the gas-phase ligand exchange HfHF3 + BH3 → HfH2F2 + BH2F by collision-limit rate theory on ωB97M-V//ωB97X-D3(BJ) (remark: not checked against measurements; no saddle was found, and the real rate may be far lower; the pair may be trapped as a complex) → log10 of an upper bound on the reaction probability per collision (100 °C, high-pressure limit) -10.5, log10 of an upper bound on the reaction probability per collision (200 °C, high-pressure limit) -8.1, log10 of an upper bound on the reaction probability per collision (300 °C, high-pressure limit) -6.6, log10 of an upper bound on the reaction probability per collision (400 °C, high-pressure limit) -5.5